First-principles data

With HSE06 hybrid DFT, we obtain for CaTl2P2 (P63/mmc) a computed energy band gap of 0.00 eV.
With r2SCAN meta-GGA, we obtain for LiZrIrSn (F-43m) a volume of 17.6 Å³/atom.
Calculations on rubidium lutetium double phosphate (P-3m1) with HSE06 hybrid DFT yield a formation energy from the elements of -2.66 eV atom⁻¹.
Calculations on double perovskite La2NiOsO6 with DFT (PBE) yield a density of 8.13 g/cm3, a decomposition energy (negative if stable) of 121 meV per atom and a cohesion energy of 6.16 eV atom⁻¹.
Calculations on CdPoO3 (Cc) with Slack's formula on PBEsol's elastic constants yield a Slack-model lattice thermal conductivity κL at 300 K of 0.2 W/m·K.
Calculations on K2NiPdF6 (Fm-3m) with r2SCAN meta-GGA yield a density of 4.21 g/cm3, a decomposition energy (negative if stable) of 6 meV per atom and a cohesion energy of 3.95 eV atom⁻¹.
Calculations on CdZnS2 (Pna21) with r2SCAN meta-GGA yield a formation energy from the elements of -0.89 eV atom⁻¹.
Calculations on GaAsO3 (R-3) with DD-r2SCANH with spin-orbit coupling yield a lowest direct band-to-band transition energy minus band gap in DD-r2SCANH of 0.22 eV.
With HSE06 hybrid DFT, we obtain for Rb2KTlF6 (Fm-3m) a computed energy band gap of 5.76 eV.
With r2SCAN meta-GGA, we obtain for YNb2Si2 (I4/mmm) a total magnetic moment per atom of 0.00 μB per atom.
Calculations on Mn3SeS2 (Imm2) with r2SCAN meta-GGA yield a volume of 22.4 Å³/atom.
With HSE06 hybrid DFT, we obtain for Ca4TiN4 (P-1) a computed energy band gap of 2.48 eV.